DFT results

We ran r2SCAN on HSE06 geometries on a complex of a Ge dopant on an Y site and a H interstitial in bixbyite Y2O3 (charge +1, spin 1/2, on the Y site with 6 O at a mean 2.28 Å, about C1 symmetry, nucleus: O with 3 Y at 2.23 to 2.25 Å, 2.59 Å from the atom with the most spin) (remark: this charge is never the stable one; in a test radical the isotropic part was over 25% off the all-electron value) and found that its isotropic ¹⁷O hyperfine constant A_iso is -40.5 MHz and its ¹⁷O dipolar hyperfine coupling T (A∥ = a_iso + 2T) is -12.6 MHz. When an O atom (bonded to 3 In at 2.01 to 2.14 Å) (the lower in coupling of 2 such) in In-Ga-O in the amorphous phase (In:Ga at. ratio 3:1) (quenched, defect-free, sample ID 7) is calculated with r2SCAN meta-GGA (remark: such values missed their lab check; a learned potential made the glass), the ¹⁷O C_Q is 4.18 MHz and the asymmetry parameter η of the electric field gradient tensor is 0.67.